Computed values

Crystal & Functional & Remark & Standard reduction potential vs SHE [V] \\
\hline
aqueous half-reaction [Pt(OH)6]²⁻ + 2 H⁺ + 2 e⁻ ⇌ [Pt(OH)4]²⁻ + 2 H2O & r2SCAN-D4/SMD//B3LYP-D4 with 12 explicit outer waters & the method's mean absolute error on like measurements is 0.30 V & 0.49 \\